First-principles data

Within LDA on r2SCAN+rVV10 geometries, a nonpolar o-phase (Pbcn) Hf0.5Zr0.5O2 (100) film with 6 layers of metal ions and vacuum on both sides (hkl relative to a 4.9 Å × 5.7 Å × 5.2 Å cell, alternating Hf and Zr cation planes, each surface covered with 1 H2O per 30 Å² cell) (remark: not checked against measurements; sensitive to the arrangement of H) is found to have an absolute vacuum-level difference between the two surfaces of 0.02 eV. Sc-substituted wurtzite AlN (12.5% cation-site substitution) (fully relaxed, single Al42Sc6N48 SQS) was studied in r2SCAN+rVV10, where its volume per cation equals 21.60 Å³, its c/a lattice parameter ratio equals 1.581 and its average internal parameter u equals 0.3853.